WC gives tetragonal cesium rubidium calcium antimonide (CsRbCa$_2$Sb$_2$) [P4mm] (remark: doubtful) a harmonic average of the effective mass of holes over crystal directions of 2.775 m₀.

DFT-PBEsol predicts that MgLuCu3Ag [R3m] (remark: without LO-TO splitting) has a highest-frequency Γ mode without LO–TO splitting of 280 cm^-1.

PET-MAD-S 1.6 (machine-learned potential) predicts that orthorhombic Nb-Au compound NbAu [Cmme] has a shear modulus (VRH average) of 26.96 GPa, an E$_{VRH}$ of 75.93 GPa, a ν (Hill average) of 0.408, a polycrystalline longitudinal sound velocity of 3.593 km s⁻¹, a speed of sound (shear waves, polycrystal) of 1.414 km s⁻¹ and an elastic Debye temperature θ$_D$ of 182.6 K.

optPBE-vdW gives tetragonal gold zinc aluminum telluride (AuZn$_2$AlTe$_4$) [I$\bar{4}$2m] an elastic Debye temperature θ$_D$ of 193.2 K.

r2SCAN+D3(BJ)-ATM predicts that Sc3Ti3W2Zn4 [I4/mmm] (remark: doubtful: the cell and its end members may not have kept one structure) has a mixing energy relative to Ti$_3$WZn$_2$ and Sc$_3$WZn$_2$ in the P4/mmm structure of 16.80 meV per atom.

PET-MAD-S 1.6 (machine-learned potential) predicts that orthorhombic magnesium zinc telluride (MgZn$_2$Te$_3$) [Pmn2$_1$] has an average volume per atom of 30.1 A^3/atom.

DFT-PBEsol predicts that monoclinic silver lead bromide (AgPb$_2$Br$_5$) [C2/c] (at 1.5 GPa) has a lowest q = 0 optical phonon frequency ν$_{opt}$ (minus sign if imaginary) of 19.77 cm^-1, a mean clamped-ion dielectric constant of 6.829 and a static refractive index n(0) averaged over directions of 2.613.

DFT (r2SCAN) gives TiIr3 [P63/mmc] a ΔE$_f$ of -0.73 eV/atom.

DFT-PBEsol gives CdZnSeTe [P3m1] (-4.5% biaxial strain in the (0001) plane) an average volume per atom of 26.4 A^3/atom.

mBEEF predicts that RbInC2O6 [R-3] has a ΔE$_f$ of -1.82 eV/atom.

DFT (LDA) predicts that tetragonal barium hafnium sulfide (Ba$_2$HfS$_4$) [I4/mmm] (-0.75% biaxial strain in the (001) plane) has a strain energy of 1.530 meV per atom and an average in-plane stress (tensile positive) of -1.218 GPa.

rVV10 gives monoclinic titanium tin selenide (TiSnSe$_4$) [C2/m] (+2.4% biaxial strain in the (100) plane) (remark: without LO-TO splitting) a highest-frequency Γ mode without LO–TO splitting of 244 cm^-1.